DFT results

Compound & Symmetry & Case & Functional & Remark & Mean distance from Cl to 2 W neighbours (for the defect's Cl) [Å] & Net spin moment [μB] \\
\hline
2H-tungsten diselenide & P63/mmc, hexagonal & Cl_Se-V_W associate, 2H polytype, at the measured lattice, charge 0, C1 but nearly Cs symmetry & r2SCAN meta-GGA & the ground state's spin is unsure & 2.450 & 1 \\